First-principles data

At the r²SCAN+rVV10 level, MgAl2Te3Se (P1, triclinic) (300 K) shows a phonon frequency below which 50% of the heat is carried for a grain size of 100 nm of 45 cm-1 and a phonon frequency below which 90% of the heat is carried for a grain size of 100 nm of 92 cm-1.
At the r²SCAN+rVV10 level, In2ThBr6 (C2/c, monoclinic) (remark: has imaginary modes) shows a largest imaginary phonon frequency of -12 cm-1, a maximum phonon wavenumber of 192 cm-1 and a maximum ωLO(Γ) of 192 cm-1.
According to DFT (r2SCAN), HfSnO4 (I-4m2) has a mean force-constant self-term for Hf of 421 N/m, a mean force-constant self-term for Sn of 425 N/m and a mean force-constant self-term for O of 233 N/m.
According to DFT (r2SCAN), SrHf(AsO4)2 (C2/m, monoclinic) (remark: has imaginary modes; without LO-TO splitting) has a maximum zone-center phonon frequency (no LO-TO splitting) of 955 cm-1.
At the DFT (r2SCAN) level, Zr5Ga3 (P6_3/mcm, hexagonal) shows a maximum phonon wavenumber of 244 cm-1, an average phonon frequency ⟨ω⟩ of 150 cm-1, a Debye temperature from the mean phonon frequency of 288 K, a largest frequency gap in the phonon band structure of 0 cm-1, a vibrational energy at 0 K of 28.0 meV atom⁻¹ and a specific heat cv at 298 K of 0.286 kJ/(kg K).
At the r²SCAN and r²SCAN+rVV10 level, Rb2TeSe2 (Cmc2_1, orthorhombic) shows a refractive index na (E ∥ a) of 2.894, a refractive index for polarisation parallel to the b-axis of 1.908 and a refractive index for light polarized along the c axis of 2.679.
At the HSE06 + SOC level, holes in Li2MgSiO4 (P21/c) (remark: The holes are so heavy that they may hop rather than move in bands, which the calculation assumes) shows a thermopower at 900 K for a doping level of 1e+18 cm⁻³ of 846 μV K⁻¹, a thermopower at 900 K for a doping level of 1e+19 cm⁻³ of 648 μV K⁻¹, a thermopower at 900 K for a doping level of 1e+20 cm⁻³ of 450 μV K⁻¹ and a thermopower at 900 K for a doping level of 1e+21 cm⁻³ of 251 μV K⁻¹.
According to r²SCAN + SOC, AgCu2PSe4 (I-42m) (remark: The undoped crystal's own electrons and holes change the coefficient by 10 μV/K or more up to 10¹⁸ per cm³ at 600 K and up to 10¹⁹ at 900 K, and the second set's often at heavier doping and lower temperature too. Those values, of which some even have their sign reversed, hang on the gap, and on giving electrons and holes the same relaxation time. r2SCAN usually makes a gap too narrow. HSE06 gives these bands a gap of 1.22 eV) has an undoped a-axis Seebeck coefficient at room temperature of -551 μV K⁻¹, an undoped a-axis Seebeck coefficient at 600 K of -259 μV K⁻¹, an undoped a-axis Seebeck coefficient at 900 K of -160 μV K⁻¹, a thermoelectric power of the undoped crystal parallel to the c axis at room temperature of -538 μV K⁻¹, a thermoelectric power of the undoped crystal parallel to the c axis at 600 K of -289 μV K⁻¹ and a thermoelectric power of the undoped crystal parallel to the c axis at 900 K of -156 μV K⁻¹.
According to r²SCAN+U and HSE06, Mn2VSbO6 (P2_1/c, monoclinic) has a centre of the most intense infrared absorption band of 426 cm-1, an IR intensity of the most intense mode of 1105 km/mol, a ΣI_IR of 8336 km/mol and a highest longitudinal-optic (LO) polar mode frequency of 751 cm-1.
According to r²SCAN+rVV10, ordered CdTe0.5S0.5 (R3m, rhombohedral) (300 K) has an a-axis lattice thermal conductivity of 3.7 W/m-K, a lattice thermal conductivity along [010] of 3.7 W/m-K and a c-axis lattice thermal conductivity of 3.2 W/m-K.
According to HSE06 + SOC, holes in ScAuSi (P-6m2, hexagonal) has a thermopower at room temperature for a doping level of 1e+18 cm⁻³ of -3 μV K⁻¹, a thermopower at room temperature for a doping level of 1e+19 cm⁻³ of -2 μV K⁻¹, a thermopower at room temperature for a doping level of 1e+20 cm⁻³ of 1 μV K⁻¹ and a thermopower at room temperature for a doping level of 1e+21 cm⁻³ of 7 μV K⁻¹.
At the r²SCAN+rVV10 level, ordered BaSe1.5S0.5 (P1, triclinic) (300 K) shows a median free path of the heat carriers of 18 nm, a median vg of heat-carrying phonons of 1.7 km s⁻¹ and a τ_median of heat-conducting phonons of 9.4 ps.
At the DFT (r2SCAN) level, Cu2ZnSiTe2Se2 (C2, monoclinic) shows a powder SHG coefficient of 87.1 pm/V, a maximum SHG coefficient d for parallel pump and harmonic polarizations of 146 pm/V and a Miller's delta of 0.129 pm/V.
According to r²SCAN+rVV10, ordered BaTe0.75Se0.25 (Pmmm, orthorhombic) (remark: without LO-TO splitting) has a maximum zone-center phonon frequency (no LO-TO splitting) of 124 cm-1.
At the r²SCAN + SOC level, holes in InS (indium monosulfide) (Pnnm, orthorhombic) shows a thermopower at 900 K for a doping level of 1e+18 cm⁻³ of 661 μV K⁻¹, a thermopower at 900 K for a doping level of 1e+19 cm⁻³ of 463 μV K⁻¹, a thermopower at 900 K for a doping level of 1e+20 cm⁻³ of 271 μV K⁻¹ and a thermopower at 900 K for a doping level of 1e+21 cm⁻³ of 119 μV K⁻¹.
At the r²SCAN+rVV10 level, ordered Ba0.2Ca0.8Se (C2/m, monoclinic) (600 K) shows a 100 × F_cubic/F_harmonic at classical thermal displacements of 25, a percentage share of four-phonon interactions in the scattering of heat-conducting phonons of 13 and a Wigner coherence term as a percentage of total κL of 11.